Simulation summary

With HSE06 hybrid DFT, we obtain for double perovskite La₂LiSbO₆ a computed bandgap energy of 6.00 eV.
Calculations on BiAuCsAs (#36) with r²SCAN+rVV10 yield a mean atomic volume of 33.4 Å^3/atom.
Calculations on CaSO4 (P-6m2) with r2SCAN meta-GGA yield a formation energy of -1.82 eV atom⁻¹. In experiments on CaSO4 (Cmcm), the formation enthalpy is -1434.1 kJ/mol, or -2.4773 eV/atom (298 K, insoluble form).
Calculations on Pt₂ScY (#57) with r2SCAN meta-GGA yield a net spin moment of 0.00 Bohr magnetons per atom.
With r2SCAN meta-GGA, we obtain for Ge₃SeS₅ (#9) a r2SCAN electronic dielectric constant of 4.81.
With r2SCAN meta-GGA, we obtain for Ni₈Mn₂MgSc (#115) a mean atomic volume of 12.6 Å^3/atom.
Calculations on CsK2As7 (Cc) with r2SCAN meta-GGA yield a mean atomic volume of 34.3 Å^3/atom.
With DFT (PBE), we obtain for Al₂NbSc (#139) a mean atomic volume of 17.8 Å^3/atom.